| formula | system | functional | remark | E_vac − E_VBM [eV] |
|---|---|---|---|---|
| BSb | sheet | r2SCAN | - | 4.66 |
| PbO | sheet | PBEsol | - | 4.62 |
| MoO3 | sheet, -2% biaxial strain in its plane | r2SCAN | - | 8.78 |
| ordered Hf0.5Zr0.5Se2 | sheet, -2.4% uniaxial strain in its plane, at right angles to a shortest lattice vector | HSEsol | - | 5.80 |
| Sn3ZrS8 | sheet | PBE | - | 6.80 |
| Sb3GaSe4Te2 | sheet, +6% biaxial strain in its plane | WC | doubtful | 5.10 |
| BiSbTe3 | sheet, -0.5% biaxial strain in its plane | PBEsol | - | 5.12 |
| InSbSe2Te | sheet | PBEsol | doubtful | 5.58 |
| ordered Cd0.5Hg0.5Cl2 | sheet | PBE+D3 | - | 7.73 |
| SnGeSeTe | sheet, +2% uniaxial strain along a shortest lattice vector | HSE06@PBE | doubtful | 4.98 |
| Sb4S3SeTe2 | sheet, +1.2% uniaxial strain in its plane, at right angles to a shortest lattice vector | LDA | doubtful | 5.38 |
| HfO2 | sheet | PBEsol+SOC | - | 6.71 |
| Bi4PbSnTe8 | sheet | PBEsol | doubtful | 5.20 |
| InSe | sheet | LDA | - | 5.61 |
| GaInSSe | sheet | HSEsol | - | 6.61 |
| HfSeO | sheet | PBEsol | doubtful | 3.60 |
| GeSb2Se2Te2 | sheet, +1.5% uniaxial strain along a shortest lattice vector | LDA | doubtful | 6.11 |
| SnHf2S6 | sheet | HSE06 | - | 7.14 |
| ordered Hf0.5Zr0.5Se5 | sheet | r2SCAN+SOC | - | 5.27 |
| ordered MoS1.5Se0.5 | sheet | PBE0@PBE | doubtful | 6.04 |
| InGaNb2S4Se4 | sheet | PW91 | doubtful | 5.57 |
| CdP2SnS6 | sheet | PBEsol | doubtful | 5.61 |
| BO2N | sheet, +1% uniaxial strain in its plane, at right angles to a shortest lattice vector | PBE0@PBE | doubtful | 9.06 |
| VBr3 | sheet, +0.5% biaxial strain in its plane | HSE06 | - | 7.23 |